compound	symmetry	case	theory	remark	result
wurtzite CdS (P63mc) with In on 6.25% of the Cd sites (1.2×10²¹ cm⁻³)	-	periodic array of neutral dopants, at the undoped r2SCAN+rVV10 lattice, no spin-orbit coupling	LAK on r2SCAN geometries	not checked against measurements	dopant-induced shift of the lowest CBM sublevel -0.213 eV; spectral weight carried by the lowest level arising from the conduction-band-edge splitting 91 %; shift of the second-lowest split CBM level upon doping 0.904 eV; spectral weight of the second-lowest sublevel of the split CBM 9 %
O vacancy near the interface between monoclinic ZrO2(001) and amorphous SiO2, ZrO2 on top	-	interface 2, depth 6.2 Å into a-SiO2, 2 silicon neighbors	DFT (r2SCAN)	one site in one model; a metastable level in HSE06; includes a wider rearrangement of the stack; not converged with the cell's size; the same calculation in HSE06 missed its lab check	+2/+1 transition energy with respect to the valence-band top of monoclinic ZrO2 2.45 eV
porous OSG (SiCOH) with CH3/Si = 2/3 (Si27C18O45H54 cell)	-	one NO molecule, transition state at a single cell's bottleneck: centre to nearest atom of the empty glass 2.66 Å, shortest guest–glass separation N···H 2.71 Å	r2SCAN+rVV10	the glass is a bond-switching model; the search can miss sites where the gas takes an electron or reacts; the top is approximate, as no saddle converged	sum of the net Bader charges of the molecule's atoms -0.01 e; fraction of the free-molecule spin retained on the molecule 0.99; guest molecule bond length 1.165 Å; maximum displacement d_max of any glass atom 0.25 Å; strain energy of the glass network 0.01 eV
non-defective Si-O bond near the SiO2-on-Si0.75Ge0.25(001) interface (Si0.75Ge0.25 strained to Si)	-	0.6 Å into the Si0.75Ge0.25 from interface 1, total charge 0, reaction: Si-O + HF → Si-F + H-O	r2SCAN+rVV10 + transition-state theory with a kT/h prefactor	one path at one site in one model; not checked against measurements	common logarithm of the forward rate coefficient in s⁻¹, with zero-point correction, at 125 °C 0.1; common logarithm of the forward rate coefficient in s⁻¹, with zero-point correction, at 400 °C 5.6; log10(k_rev/s⁻¹) with zero-point energy correction at 125 °C 9.0; log10(k_rev/s⁻¹) with zero-point energy correction at 400 °C 10.8
Ge(100)-(2×1) surface made up of H–Ge–Ge–OH dimers with all OH groups on one side of the row	-	band of the torsion of OH bonded to Ge (the lower in wavenumber of 2 such; one mode per cell) at the reacting site after the step O-H* + Hf(NEtMe)4 → O-Hf(NEtMe)3* + HNEtMe, cell covering 1.3 square nanometres	r2SCAN+rVV10	not checked against measurements; the product may have lower forms	IR intensity per cell with the field normal to the surface 1.7 km/mol
a-In–Ga–Zn–O with cation ratio In:Ga:Zn = 3:1:1	-	O atom (bonded to 1 In and 2 Ga; 3.36 Å from the defect) at an O vacancy (charge 0; the missing O was bonded to 1 In and 2 Ga; nearest metals In at 1.4 Å, Ga at 1.8 Å, Ga at 2.3 Å, In at 3.5 Å and In at 3.5 Å)	DFT (r2SCAN)	such values missed their lab check; a learned potential made the glass; it may ionize in a larger cell	¹⁷O QCC (C_Q) 5.70 MHz; electric field gradient asymmetry parameter 0.48
α-quartz SiO2(0001) with 9.7 geminal silanols per nm² and an OH-for-F exchange density of 6.3 nm⁻²	-	one impact of a neutral 50 eV Ar atom, normal incidence, impact parameter 0.42 Å to a topmost F and 1.70 Å to H at 0.1 Å below the top, T = 0 K	r2SCAN molecular dynamics	the total energy wasn't well conserved; one trajectory, not a mean	E_kin of the remaining atoms at the final time step (471 fs) 8.77 eV; ΔE_pot at end of run (471 fs) 11.16 eV; energy lost to the surrounding solid (modeled as damping) by the end of the simulation at 471 fs 30.40 eV
Cd(C2H5O7P2)(H2O)4⁻ (aq)	-	octahedral, singlet, ligand bound by 2 phosphoryl O, protonated at alcohol O and phosphoryl O; ligand, in any protonation state: 1-hydroxyethane-1,1-diphosphonate	B3LYP-D4/C-PCM with 12 explicit outer waters	-	average Cd–O bond distance for coordinated phosphoryl groups 2.300 Å; mean Cd–O(aqua) distance 2.360 Å; H-bond count with outer waters (solute as donor) 6; number of hydrogen bonds accepted from outer-sphere water molecules 10
nonpolar orthorhombic Pbcn polymorph of HfO2 at cation fractions of 6.25% La and 6.25% Nb	-	lattice-matched to the polar phase's (001) plane under -2% biaxial strain, own minimum-energy orientation, cation disorder from a single Hf28La2Nb2O64 SQS	r2SCAN+rVV10	-	average Bader charge per La atom 2.17 e; average Bader charge per Hf atom 2.73 e; average Bader charge per Nb atom 2.88 e; average Bader charge per O atom -1.35 e
an As vacancy with added N near the interface of Al2O3 on Ga-terminated GaAs(001)	-	1.7 Å into the GaAs from interface 1, the upper cation-terminated (001) face of GaAs against Al2O3	HISS	one site in one model; the defect moves or rebonds away from this site; includes a wider rearrangement of the stack; not checked against measurements	binding energy E_b referenced to an isolated N atom, positive for a bound state, with the defect charge unchanged at 0 5.72 eV
cubic platinum (Pt)	No. 225	A-step kink (close-packed edge, square microfacet) on (111) terraces, from the unreconstructed (9 7 13) vicinal surface, kink spacing 6.9 Å, terrace width 9.3 Å	LDA on rescaled PBEsol geometries	the same calculation in r2SCAN+rVV10 missed its lab check	E_kink 221 meV; average thermal kink spacing estimated at 25 °C for non-interacting kinks 740 nm; average thermal kink spacing estimated at 200 °C for non-interacting kinks 31 nm; average thermal kink spacing estimated at 400 °C for non-interacting kinks 6.5 nm
complexation equilibrium [VO(H2O)5]²⁺ + C6H4O2²⁻ ⇌ [VO(C6H4O2)(H2O)3] + 2 H2O in water	-	ligand, in any protonation state: catecholate	PBE0-D3(BJ)/SMD//B3LYP-D4 with 12 explicit outer waters	the same calculation in ωB97M-V/SMD missed its lab check; the method's mean absolute error on like measurements is 3.3 log units; a structure keeps a stray imaginary mode	log10 of the stability constant at 25 °C 23.0
reaction Ir(CH2CHCHCH2)(Cp)* → Ir(CH2CHCCH2)(Cp)* + H* on Ir(211) precovered with 7.7 NH per nm²	-	1.82 nm² of surface per periodic cell	harmonic transition-state theory on RPBE//rev-vdW-DF2	the barrier may be too high, as the path starts above the reactants' lowest state; any barrier to entering the layer is left out; may be too fast, as any rise to the separated fragments isn't counted	log10(reaction probability per collision from the gas) at 300 °C, site blocking by the layer ignored -21.1
pristine (001) facet of C54-type TiSi2	-	surface Ti atom (bonded to 8 Si, and to S of the adsorbate; 0.1 Å below the adsorbate-free surface's top heavy atom) beside adsorbed atomic S, θ = 0.64 nm⁻²	RPBE ΔSCF on r2SCAN+rVV10 geometries	its lab check passed, but had no case like this; the thin slab distorts; the surface is metastable, as it has a lower form; its calibration, in a metal, may not carry over	binding energy of the Ti 2p3/2 photoemission line (zero at the Fermi level, calibrated using one measured line) 453.79 eV
(111) facet of In2O3 in the bixbyite structure, hydroxylated to 3.4 bridging OH per nm²	-	surface In atom (bonded to 4 O, and to Cl of the adsorbate; 1.6 Å below the adsorbate-free surface's top heavy atom) beside reacted HfCl4 (split into Cl3Hf (on In and O) and Cl (on In)), θ = 0.56 nm⁻²	PBEsol ΔSCF on r2SCAN+rVV10 geometries	its lab check passed, but had no case like this; other products may be lower	In 3d5/2 chemical shift referenced to the substrate's own In 3d5/2 line 0.49 eV
bare InP (110) substrate	-	surface In atom (bonded to 3 P, and to O of the adsorbate; 0.2 Å below the adsorbate-free surface's top heavy atom) beside the adsorbed product of the step MeOH → OMe* + H* (MeOH dissociates at a bond to H), θ = 0.68 nm⁻²	PBEsol ΔSCF on r2SCAN+rVV10 geometries	its lab check passed, but had no case like this; the product may have lower forms	In 3d5/2 chemical shift referenced to the substrate's own In 3d5/2 line -0.29 eV
Ni(tmeda)Cl2* + AlH3* -> Ni(tmeda)Cl* + AlH3Cl* on the Al-terminated (100) surface of NiAl	-	tmeda: tetramethylethylenediamine	optB88-vdW//rev-vdW-DF2	this method puts whole depositions too far uphill	reaction energy at infinite separation of the adsorbed species -0.17 eV
AlN(10-10), with one OH on each top Al and one H on each top N	-	Ga atom (bonded to 3 C, and to O of the surface) of intact adsorbed GaMe3, coverage 1.08 per nm²	HSE06 ΔSCF on r2SCAN+rVV10 geometries	its lab check passed, but had no case like this; the surface is metastable, as it has a lower form; its calibration, in a metal, may not carry over	Ga 2p3/2 core-level binding energy (CLBE, from the surface's pre-adsorption vacuum level, aligned to one measured peak) 1121.02 eV
vitreous CaMgSi2O6	-	reaction Si-O + HF → Si-F + H-O of one molecule with one Si-O bond, at a typical Si–O–Si linkage of 121°, breaking bond 1.65 Å, target Si bonded to 4 O, leaving O to 2 Si	PBE0-D3(BJ) on r2SCAN+rVV10 geometries	barely checked against measurements; a learned potential made the glass; other bonds change too; probably about 0.2 eV too low, to judge by coupled cluster on molecules; the search is unsure in glasses with a metal; includes the molecule's move from another atom, where it may react more easily	activation energy relative to the molecule's lowest-energy state next to the bond 1.77 eV
the reaction CH3CH2I* → CH2CH2I* + H* on Ru(0001) precovered with 4.9 I per nm²	-	1.02 nm² cell	RPBE//rev-vdW-DF2	the clean surface's value is doubtful	difference in gas-referenced transition-state energy between the covered and clean surfaces (covered − clean) 2.33 eV
a-HfO2/a-In3GaZn2O8 stack	-	added Al atom (bonded to 5 O at 1.77 to 2.06 Å; 2.1 Å into the amorphous HfO2 from the interface) at an O vacancy with 2 Al in place of 2 Hf beside it (charge 0; 1.1 Å into the amorphous HfO2 from the interface) in a stack	PBEsol ΔSCF on HSE06 geometries	atoms' shifts narrowly missed their lab check; one small model of the interface; includes a wider rearrangement of the stack; atoms move off their sites	core-level Al 2p binding energy (on a scale that puts the mean O 1s line of the amorphous HfO2 at 531 eV, calibrated to one measured line of each element) 74.35 eV
a-In–Ga–Zn–O with cation ratio In:Ga:Zn = 2:1:3	-	O atom (bonded to 1 In, 1 Ga and 2 Zn; 3.13 Å from the defect) at an O vacancy holding two H (charge +2; as one H on metal and a hydroxyl; the missing O was bonded to 3 In and 1 Zn; nearest metals In at 2.0 Å, Zn at 2.3 Å, In at 2.4 Å, In at 2.8 Å and Zn at 2.8 Å)	HSE06 on r2SCAN geometries	such values missed their lab check; a learned potential made the glass	¹⁷O QCC (C_Q) 2.67 MHz
near-interface O vacancy plus N at the 4H-SiC(0001)/Al2O3 interface	-	depth 0.8 Å in a-Al2O3 from interface 1, on Si-face 4H-SiC (0001)	DFT (r2SCAN)	one site in one model; shallow levels aren't counted; includes a wider rearrangement of the stack	stable charge state at the VBM of 4H-SiC 0.00 e; stable charge q for a Fermi energy at the 4H-SiC conduction-band edge -1 e
Ag_i in amorphous In2O3	-	charge q = +1, average of all cells	PBEsol on r2SCAN geometries	not checked against measurements; a learned potential made the glass; a lower path may be missing	energy barrier to migrate 10 Å from the most stable site 1.56 eV